- clean w-ZnO(10-10), ligand transfer O* + WOF4 → O-WOF3* + F*, which hands F to a top Zn atom (originally bonded to 3 O), 1.34 nm² cell: r2SCAN+rVV10 r(F-Zn) at the TS, bond formed 2.30 Å, r(W-O) at the TS, bond formed 1.84 Å, tungsten-fluorine distance in the transition-state geometry, for the bond that breaks 2.58 Å, lower bound on the magnitude of the transition-state imaginary frequency 111 1/cm